{"compound": "F3In2P3Sc2", "space_group": "C2", "system": "-1.5% strain applied along the [010] axis", "method": "GGA-PBEsol", "hole conductivity effective mass (directional harmonic mean) [m_e]": 1.330, "strain-induced change in total energy [meV per atom]": 0.510, "tension-positive uniaxial stress [GPa]": -0.478}
{"compound": "As3Bi4Ga8Sb", "space_group": "P3m1", "method": "GGA-PBEsol", "reflectance (589 nm) [%]": 47.59, "index of refraction at 589 nm": 4.641, "k at 589 nm": 1.897, "index of refraction at 193 nm": 0.861, "k at 193 nm": 2.263}
{"compound": "C6H11F6N2P", "space_group": "P2_1/c", "method": "TASK", "calculated electronic band gap [eV]": 5.8}
{"compound": "C10H12N2", "space_group": "P2_1/c", "system": "under an applied pressure of 2 GPa", "method": "r²SCAN+D3(BJ)", "hole conductivity effective mass (directional harmonic mean) [m_e]": 1.508}